Computed values

| formula | case | theory | remark | result |
|---|---|---|---|---|
| rearranged form of amorphous HfO2 with F, then modified (O replaced by 2 F: 3.3 per nm²) | recoil ejection of HfF from the surface, kick along the outward normal to the group HfF as a whole, which has 6 Hf-F bonds to the surface and whose Hf lies 1.82 Å below the highest atom, 1.19 nm² cell at 0 K | r²SCAN molecular dynamics | not checked against measurements; it probably comes clear as an ion, and the cost of making it neutral is counted; may be off, as the trajectory didn't conserve energy well; a learned potential made the glass; the threshold for a recoil of one of its atoms alone could be quite different | threshold recoil energy (at which the Hf leaves as HfF5) 15.8 eV |
| initially bare Ge(100), with buckled dimers (p(2×2)), then modified (added HF: 4.7 per nm²) | recoil ejection of F from the surface, kick along the outward normal to the F atom, which has 1 F-Ge bond to the surface and is outermost, 1.28 nm² cell at 0 K | r²SCAN molecular dynamics | this method missed its lab check on differences between elements' cohesive energies | threshold recoil energy 5.40 eV; ratio of the threshold recoil energy to the frozen-atom removal energy 1.04 |
| initially adsorbate-free W(110) slab with H added at an areal density of 14.2 nm⁻² | recoil ejection of WH from the surface, whole WH group kicked away from the surface along its normal, ligands shared with neighbours included, 10 W-W, 2 W-H and 2 H-W surface bonds, W 1.10 Å below the topmost atom, 0.85 nm² slab cell at 0 K | r²SCAN molecular dynamics | this method missed its lab check on differences between elements' cohesive energies; it probably has to squeeze past another atom | threshold recoil energy (at which the W leaves as W) 11.2 eV |
| GaN(0001) surface with F at three-quarter coverage with respect to the top Ga layer | recoil ejection of Ga from the surface, Ga launched straight out along the surface normal, 3×Ga-N + 2×Ga-F bonds, 1.78 Å under the highest atom, A = 1.05 nm², T = 0 K | r²SCAN molecular dynamics | not checked against measurements; it passes close to another atom | threshold recoil energy 14.3 eV; ratio of the threshold recoil energy to the frozen-atom removal energy 1.36 |
| hydroxylated monoclinic ZrO2(-111), with 2.3 terminal OH, 2.3 bridging OH and 2.3 H2O per nm² | recoil ejection of H2O from the surface, entire H2O fragment knocked perpendicularly away from the surface, initially held by 1 O–Zr bond with its O atom 0.23 Å lower than the highest atom, lateral cell area 1.33 nm², 0 K | r²SCAN molecular dynamics | not checked against measurements; may be off, as the trajectory didn't conserve energy well; the threshold for a recoil of one of its atoms alone could be quite different | threshold recoil energy 1.44 eV; ratio of the threshold recoil energy to the frozen-atom removal energy 0.92 |
| AlN(0001) terminated by NH2 on 75 % and NH3 on 25 % of the top-layer Al atoms | recoil ejection of NH3 from the surface, entire NH3 fragment knocked perpendicularly away from the surface, initially held by 1 N–Al bond with its N atom 0.61 Å lower than the highest atom, lateral cell area 1.00 nm², 0 K | r²SCAN molecular dynamics | not checked against measurements; may be off, as the trajectory didn't conserve energy well; the threshold for a recoil of one of its atoms alone could be quite different | threshold recoil energy 2.55 eV; ratio of the threshold recoil energy to the frozen-atom removal energy 1.04 |
| Si0.5Ge0.5(100)(2×1) with one H at each end of every dimer, after taking up 0.8 × 10¹⁴ HCl/cm² | recoil ejection of H from the surface, T = 0 K, cell area A = 1.22 nm², outward recoil ⊥ surface, H bound to 1 surface Ge, height −0.41 Å relative to the topmost atom | r²SCAN molecular dynamics | not checked against measurements | threshold recoil energy 3.24 eV; ratio of the threshold recoil energy to the frozen-atom removal energy 1.02 |
| initially clean amorphous InGaZnO4 in which O is replaced by 2 F, 3.4 per square nanometre | recoil ejection of ZnF from the surface, kick along the outward normal to the group ZnF as a whole with ligands that it shared with its neighbours, which has 2 Zn-O, 2 Zn-F and 1 F-Ga bonds to the surface and whose Zn lies 1.20 Å below the highest atom, 1.16 nm² cell at 0 K | r²SCAN molecular dynamics | not checked against measurements; may be off, as the trajectory didn't conserve energy well; it passes close to another atom; a learned potential made the glass; the threshold for a recoil of one of its atoms alone could be quite different | threshold recoil energy (at which the Zn leaves as ZnF2) 7.29 eV |
| initially bare Ru(0001), then modified (added O: 1.3 per nm²) | recoil ejection of RuO from the surface, kick along the outward normal to the group RuO as a whole with ligands that it shared with its neighbours, which has 9 Ru-Ru and 2 O-Ru bonds to the surface and whose Ru lies 1.09 Å below the highest atom, 0.76 nm² cell at 0 K | r²SCAN molecular dynamics | this method missed its lab check on differences between elements' cohesive energies; the threshold for a recoil of one of its atoms alone could be quite different | threshold recoil energy (at which the Ru leaves as Ru) 9.80 eV |
| free-OH-terminated a-SiO2, reconstructed, then dosed with HCl at 2.8 nm⁻² | recoil ejection of H2O from the surface, 1.45 nm² cell at 0 K, H2O (no covalent bonds to the surface, O 0.83 Å under the highest atom) kicked as a whole along the outward normal | r²SCAN molecular dynamics | not checked against measurements; may be off, as the trajectory didn't conserve energy well; a learned potential made the glass; the threshold for a recoil of one of its atoms alone could be quite different | threshold recoil energy 1.00 eV; ratio of the threshold recoil energy to the frozen-atom removal energy 1.00 |
| initially adsorbate-free Mo(100) slab with Cl added at an areal density of 2.5 nm⁻² | recoil ejection of MoCl from the surface, kick along the outward normal to the group MoCl as a whole with ligands that it shared with its neighbours, which has 9 Mo-Mo and 1 Cl-Mo bonds to the surface and whose Mo lies 2.12 Å below the highest atom, 0.79 nm² cell at 0 K | r²SCAN molecular dynamics | this method missed its lab check on differences between elements' cohesive energies; the threshold for a recoil of one of its atoms alone could be quite different | threshold recoil energy 7.78 eV; ratio of the threshold recoil energy to the frozen-atom removal energy 1.04 |
| bare bixbyite In2O3(111) | recoil ejection of In from the surface, kick 25° from the outward normal at a random open azimuth to the In atom, which has 5 In-O bonds to the surface and lies 0.87 Å below the highest atom, 1.78 nm² cell at 0 K | r²SCAN molecular dynamics | not checked against measurements; it probably comes clear as an ion, and the cost of making it neutral is counted; a weaker kick sends it skimming sideways, and might free it in the end | threshold recoil energy 16.9 eV; ratio of the threshold recoil energy to the frozen-atom removal energy 1.41 |
| bare p(2×2) buckled-dimer (100) surface of silicon modified by adding 6.8 HBr per square nanometer | recoil ejection of Br from the surface, 1.18 nm² slab at 0 K, outermost Br launched along the outward normal, 1 bond to substrate Si | r²SCAN molecular dynamics | this method missed its lab check on differences between elements' cohesive energies; may be off, as the trajectory didn't conserve energy well | threshold recoil energy (at which the Br leaves as Br2(SiH)) 4.00 eV |